Simulation summary

Calculations on monoclinic La3Y2LuSb3Bi3 in Cm, monoclinic with optB88-vdW (remark: doubtful: it includes the strain energy of another functional's geometry) yield an energy of mixing from LaYSbBi and LaLuSbBi in the R3m structure of 0.772 meV/atom.